Computed values

a-InGaZnO4 model prepared by cooling at 270 K/ps, In atom (with a share of the trapped electrons; neighbours O at 2.12, 2.23, 2.38 and 2.51 Å; nearest metal Zn at 2.80 Å; 2.46 Å from the defect) at interstitial H (charge -1; as a hydroxyl; nearest metals Ga at 2.4 Å, In at 2.5 Å, Zn at 2.6 Å, In at 2.7 Å and Zn at 2.7 Å) / r²SCAN (remark: a learned potential made the glass; it may ionize in a larger cell; metals trap two of the electrons, and in HSE06 such forms are almost never as stable as charge +1; includes a lasting rearrangement of the glass) / number of s electrons gained within the atom's sphere on introducing the defect: 0.21